| formula | symmetry | method | density [g/cm³] | energy above competing phases [meV/atom] | cohesive energy [eV/atom] |
|---|---|---|---|---|---|
| Y2MoO5 | #10 | r2SCAN meta-GGA | 5.56 | 34 | 6.74 |